{"compound": "MoO₅W", "space_group": "I4mm", "system": "at the lattice parameters of SnWO₅", "method": "DFT-PBE", "mean distance to the nearest neighbour [Å]": 1.908, "mean distance from the Mo site to its 5 nearest neighbours [Å]": 1.944}
{"compound": "CHfMoN", "space_group": "P6̄", "system": "under an applied pressure of 12 GPa", "method": "LAK", "density of states within about 0.4 eV of the Fermi level [states/eV per atom]": 0.272}
{"compound": "PbMgSeTe", "space_group": "R3m", "method": "rVV10", "density [g/cm³]": 5.434, "mean distance to the nearest neighbour [Å]": 2.732, "lattice constant a [Å]": 4.428, "lattice constant c [Å]": 23.65, "mean distance from the Mg site to its 4 nearest neighbours [Å]": 2.753}
{"compound": "GeO₄Sn", "space_group": "I4₁md", "system": "+3% equibiaxial strain in (001)", "method": "PBE0", "computed smallest direct gap [eV]": 3.403}
{"compound": "MoWSSe3", "space_group": "P3m1", "system": "-1.5% uniaxial strain along [0001]", "method": "GLLB-SC", "hole mass (harmonic mean over directions) [m_e]": 0.850}
{"compound": "H2Mg2SiO5", "space_group": "Imm2", "method": "revTPSS", "remark": "doubtful: it includes the strain energy of another functional's geometry", "formation energy [eV/atom]": -2.2}
{"compound": "Co2CrFe3O8", "space_group": "R-3m", "system": "+1.5% biaxial strain in the (0001) plane", "method": "rigid-ion Morse (force field)", "energy relative to the unstrained cell [meV/atom]": 4.620, "mean in-plane stress, positive in tension [GPa]": 4.676}
{"compound": "Ge2SSe", "system": "sheet, +2% biaxial strain in its plane", "method": "DFT-PBE", "ionization potential [eV]": 5.0}